Simulation summary

intermetallic HfRuAl3 [Pm-3m] was studied in DFT-r2SCAN, where its unscreened plasma frequency equals 2.42 eV, its r.m.s. Fermi speed equals 2.96 ×10⁵ m/s and its ρ·λ equals 27.5 ×10⁻¹⁶ Ω m². intermetallic YbRe2 [P63/mmc] was studied in DFT-r2SCAN, where its calculated E_gap equals 0.00 eV. cesium bismuth oxide (Cs4Bi2O5) [Cm] was studied in r²SCAN+rVV10, where its energy offset between the first and second valence bands equals 0.13 eV. Within DFT-HSE06, SiSeS [P21/c] is found to have a calculated E_gap of 3.70 eV. Within DFT-r2SCAN, rhodium tin antimonide (Rh8SnSb2) [Immm] is found to have an imaginary part of the interband dielectric function at 0.5 eV of 64, an imaginary part of the interband dielectric function at 0.75 eV of 65, an imaginary part of the interband dielectric function at 1 eV of 60, an imaginary part of the interband dielectric function at 1.25 eV of 56, an imaginary part of the interband dielectric function at 1.5 eV of 48 and an imaginary part of the interband dielectric function at 2 eV of 31. Within r²SCAN+U, Rb2Mn2(SO4)3 [P213] is found to have a maximum local spin magnetic moment μ_spin within a sphere of 4.30 Bohr magnetons, a mean spin-splitting energy over the uppermost 1 eV of the occupied bands of 0.003 eV, a splitting between spin-up and spin-down bands averaged over the bottom 1 eV of empty states of 0.002 eV and a ΔE (lowest non-altermagnetic order minus lowest altermagnetic order) of 0.0 meV per magnetic atom. Within DFT-r2SCAN, K3NaPu2O6 [C2/m] is found to have a net magnetic moment μ of 0.67 μB per atom. palladium platinum boride (Pd2Pt5B2) [P-1] was studied in DFT-r2SCAN, where its EFG tensor eigenvalue Vzz for Pd equals 3.60 ×10²¹ V/m², its EFG asymmetry parameter η at the Pd site equals 0.21, its magnitude of e²qQ/h at the Pd site equals 57.4 MHz, its frequency of the uppermost Pd NQR line equals 17.1 MHz, its EFG tensor eigenvalue Vzz for B equals -0.90 ×10²¹ V/m² and its EFG asymmetry parameter η at the B site equals 0.66. C13H14O4 [P-1] was studied in r²SCAN+rVV10, where its hole effective mass at 12° from the normal to the ac plane equals 3.1 m₀, its effective hole mass along a direction 11° from the a axis equals 11 m₀ and its hole effective mass at 5° from the normal to the ab plane equals 42 m₀. Within DFT-r2SCAN, K2Pd(IO3)6 [R-3] is found to have an EFG tensor eigenvalue Vzz for K of 1.59 ×10²¹ V/m², an EFG asymmetry parameter η at the K site of 0.00, a magnitude of e²qQ/h at the K site of 2.32 MHz, a frequency of the uppermost K NQR line of 1.16 MHz, an EFG tensor eigenvalue Vzz for I of -55.7 ×10²¹ V/m² and an EFG asymmetry parameter η at the I site of 0.32. Within r²SCAN+rVV10, bismuth(V) fluoride [C2/c] is found to have a calculated smallest valence-to-conduction band separation at the same k-point of 2.85 eV and a calculated band gap with SOC of 2.83 eV. Within DFT-r2SCAN, MnNi3 [Cmmm] is found to have an average net Bader charge per Mn atom of 0.58 e and an average net Bader charge per Ni atom of -0.19 e.